Simulation summary

## InGaAlP3 in P3m1, (11-20) surface plane, 6.0 Å film
GGA-PBEsol results
E_vac − E_VBM: 5.47 eV

## InGaAsP in Pmc21, (010) surface plane, 7.2 Å film
GGA-PBE results
E_vac − E_VBM: 4.86 eV

## wurtzite zinc sulfide in P63mc, (10-10) surface plane, 16.4 Å film
HSE06@PBE results
E_vac − E_VBM: 6.80 eV
measured: ZnS (phase not stated): ionisation energy = 7.5 eV

## tetradymite-type Bi2Te2Se, 2D slab, 3 layers
PBE+D3 results
E_vac − E_VBM: 5.13 eV